Calculated properties

Mg$_{3}$AgAu (C2/m) by r2SCAN meta-GGA → real permittivity ε′ at 633 nm -25, imaginary permittivity ε″ at 633 nm 17
ScNi$_{4}$Si (Cmmm) by r2SCAN meta-GGA → real permittivity ε′ at 633 nm -6.3, imaginary permittivity ε″ at 633 nm 16
CaP$_{5}$ (P2$_{1}$/m) by r2SCAN meta-GGA → real permittivity ε′ at 633 nm 8.5, imaginary permittivity ε″ at 633 nm 6.8
Ba$_{2}$LaAg$_{2}$TaO$_{8}$ (P4/mmm) by r2SCAN meta-GGA → real permittivity ε′ at 633 nm 1.9, imaginary permittivity ε″ at 633 nm 1.2